Computed values

Compound & Space group & Method & Remark & Result \\
\hline
Pd(111)/brookite-type TiO2(110) stack & - & r²SCAN+rVV10 & this method failed a lab check: a work of adhesion's change between two substrates & work of separation (WoS) 0.970 J/m2; interfacial work of adhesion (bounded above by 2γ of the metal) 0.965 J/m2; equilibrium wetting angle θeq 119 deg \\
film of P4_2/mnm ZnF2(100) on Immm Rb2PtS2(001), lattice match 2 & - & r²SCAN+rVV10 & - & work of interfacial separation 0.379 J/m2; minimum distance across the interface d_min 2.71 Å; interfacial dipole shift 2.61 eV \\
trigonal Cr7Zn2Se3S6 & P-31m & r²SCAN+U & - & V/N 17.4 A^3/atom \\
film of Fm-3m NaCl(100) on Fm-3m MgO(100) & - & r²SCAN+rVV10 & - & work of interfacial separation 0.275 J/m2; minimum distance across the interface d_min 3.03 Å; interfacial dipole shift 0.272 eV \\